DFT results

Strontium substituting for yttrium (Sr_Y) in rhombohedral yttrium oxide fluoride was studied in r2SCAN (remark: this charge state isn't settled), where its r_min(Sr–O), charge state q = +3 equals 2.39 Å and its displacement of Sr from the lattice site in charge state +3 equals 0.12 Å.